DFT results

HfZr7Pt2Cu2 [Cm] / GAM (remark: doubtful: it includes the strain energy of another functional's geometry) / ΔE_mix vs. Cmmm Hf₄PtCu and Cmmm Zr₄PtCu: 2.037 meV per atom